Simulation summary

[HSE] CsNbB2O6 (Pmn21), (110) surface, ending in B over 2 O, from the bulk band edges: ionization energy = 7.2 eV
[HSE] (011) BaGa2Se4 surface (Cccm, #66), top layer 2 Se, then BaGa2, from the bulk band edges: ionization energy = 6.4 eV
[r²SCAN] (01-12) FKO6Te3 surface (R-3, #148), top layer Te, then O, from the bulk band edges: ionization energy = 6.7 eV
[HSE] (101) ordered Ba0.5Sr0.5HfO3 surface (I-42m, #121), top layer half a layer of BaO, then O, from the bulk band edges: ionization energy = 6.9 eV
[r²SCAN] (100) BCa2HN2 surface (Pnma, #62), top layer Ca, then H, from the bulk band edges: ionization energy = 3.6 eV
[HSE] (01-12) Au3Rb3Sb2 surface (R-3m, #166), top layer half a layer of RbAu, then Rb, from the bulk band edges: ionization energy = 2.9 eV
[r2SCAN+rVV10] (210) MgTe surface (F-43m, #216), top layer half a layer of Te, then Mg, from the bulk band edges: ionization energy = 6.7 eV
[r²SCAN] (110) ordered PbZr0.5Ti0.5O3 surface (I4mm, #107), top layer Pb2O2, then ZrTiO4, from the bulk band edges: ionization energy = 5.0 eV